Task: estimate the r²SCAN result for Zn2SeTe (No. 160).
Answer: lowest zone-centre optic mode frequency (negative when imaginary) 48.98 cm-1

Q: What does PBE+D3(BJ) give for Al4Se3S (No. 156) (+1.6% (0001) biaxial strain)?
A: The lowest zone-centre optic mode frequency (negative when imaginary) is 24.57 cm-1, the average ε∞ is 6.529 and the n_avg (long-wavelength limit, mean over directions) is 2.555.

Task: estimate the PET-OMAD-S (machine-learned potential) result for In2PAs (No. 115) (uniaxial [001] strain of +4.5%).
Answer: lowest zone-centre optic mode frequency (negative when imaginary) 61.38 cm-1

Task: estimate the GGA-PBEsol result for MoAg (No. 65).
Answer: lowest zone-centre optic mode frequency (negative when imaginary) 71.71 cm-1

Q: What does GGA-PBEsol give for CsHgMoS4 (No. 216)?
A: The lowest zone-centre optic mode frequency (negative when imaginary) is -98.07 cm-1.

Task: estimate the PET-OMat-S (machine-learned potential) result for VMoH (No. 8).
Answer: lowest zone-centre optic mode frequency (negative when imaginary) 174.9 cm-1

Task: estimate the PET-OMat-S (machine-learned potential) result for a 2D sheet of Bi2Te2S (+3.6% uniaxial strain along the shortest lattice vector).
Answer: lowest zone-centre optic mode frequency (negative when imaginary) 32.14 cm-1

Q: What does MACE-MPA-0 (machine-learned potential) give for InLiO (No. 123) ((001) in-plane biaxial strain of +1.5%, no out-of-plane cell relaxation)?
A: The lowest zone-centre optic mode frequency (negative when imaginary) is 76.99 cm-1.

Q: What does GGA-PBEsol give for GeSiO4 (Cmmm) (-2% uniaxial strain along [001])?
A: The lowest zone-centre optic mode frequency (negative when imaginary) is 167.3 cm-1.

Q: What does PET-OMat-S (machine-learned potential) give for Hg2STe (P63mc)?
A: The lowest zone-centre optic mode frequency (negative when imaginary) is 14.77 cm-1.

Task: estimate the rVV10 result for NiPS3 (C2/m) (+1.5% biaxial strain in the (001) plane, other dimensions held).
Answer: lowest zone-centre optic mode frequency (negative when imaginary) 103.5 cm-1

Task: estimate the GGA-PBE result for RbCaBr2I (No. 51) (in the unit cell of CsCaBr2I).
Answer: lowest zone-centre optic mode frequency (negative when imaginary) -28.73 cm-1